At the r2SCAN meta-GGA level, the Zr₅Os(101) surface (C2/m) shows a surface energy per unit area of 1.58 J/m².